Compound	System	Functional	Remark	Result
CuAu-I ordered InGaAs2	substitutional Zn impurity at the Ga site (Zn_Ga), In and Ga in alternate (001) planes (the real alloy is mostly random), charge -1, atom: In with 4 As at 2.60 to 2.64 Å, 4.1 Å from the defect	r2SCAN ΔSCF	such values missed their lab check, which had only other elements; one k-point can split like atoms by about 0.3 eV	In 3d BE shift vs. pristine crystal -0.25 eV; initial-state In 3d binding-energy shift with respect to the pristine crystal -0.25 eV; core-hole screening component of the indium 3d XPS chemical shift vs. the defect-free crystal 0.00 eV
bare Mo(100) following sulfur adsorption, 15.2 × 10¹⁴ cm⁻² S added	reaction S(g) → S(surface), periodic surface cell, 0.79 nm² in area	RPBE//r2SCAN+rVV10	r2SCAN+rVV10 missed its lab check; a rebuilt layer, which a real surface needn't reach; r2SCAN+rVV10's magnetism here may be an artefact	average reaction energy from zero to this coverage -4.63 eV